* YNbFe2 (space group P4/mmm): r²SCAN ΔE_f 0.2 eV per atom
* Sr5Ag2Bi5 (space group C2/m): r2SCAN+rVV10 ΔE_f -0.8 eV per atom
* Eu3InO6 (space group Cmc21): r²SCAN ΔE_f -2.8 eV per atom
* CoNiP (space group Pnma): r²SCAN ΔE_f -0.4 eV per atom
* MgTi2NiPt2Zn2 (space group P-4m2): r²SCAN ΔE_f -0.6 eV per atom
* La11Ni4Al9 (space group Cmmm): r²SCAN ΔE_f -0.4 eV per atom
* CeNiSn (space group P63/mmc): r²SCAN ΔE_f -0.6 eV per atom
* BaSbAs (space group Amm2): r2SCAN+rVV10 ΔE_f -0.9 eV per atom
* Ba2AgSn7 (space group P-4m2): r²SCAN ΔE_f -0.3 eV per atom
* (NH4)2C4O4 (space group P21/c): r2SCAN+rVV10 ΔE_f -0.6 eV per atom
* tolovkite (IrSbS) (space group P213): r²SCAN ΔE_f -0.6 eV per atom
* NH4InI4 (space group I41/a): r2SCAN+rVV10 ΔE_f -0.5 eV per atom
* Na7H5O (space group Cmcm): r²SCAN ΔE_f -0.5 eV per atom
* Fe3GeN (space group Cmcm): r²SCAN ΔE_f 0.0 eV per atom
* Sr2Ag4GaAl3 (space group P-4m2): r²SCAN ΔE_f -0.3 eV per atom
* Mn3(P2O7)2 (space group P1): r2SCAN+U ΔE_f -2.3 eV per atom